{"formula": "AgGa3As2Se2", "sg": "P-4m2", "case": "temperature: 300, grain: 50", "xc": "Boltzmann equation in PET-MAD, on a structure that the potential relaxed and DFT didn't", "mean lattice thermal conductivity in grains of 50 nm at 300 K by the Boltzmann equation in a learned potential [W/(m K)]": 1.82}
{"formula": "Sc2Pt2BiSb", "sg": "P-4m2, #115", "case": "temperature: 300, grain: 50", "xc": "Boltzmann equation in PET-MAD, on a structure that the potential relaxed and DFT didn't", "mean lattice thermal conductivity in grains of 50 nm at 300 K by the Boltzmann equation in a learned potential [W/(m K)]": 3.54}
{"formula": "CaMg2BiP", "sg": "P3m1, #156", "case": "temperature: 300, grain: 50", "xc": "Boltzmann equation in PET-MAD, on a structure that the potential relaxed and DFT didn't", "mean lattice thermal conductivity in grains of 50 nm at 300 K by the Boltzmann equation in a learned potential [W/(m K)]": 1.52}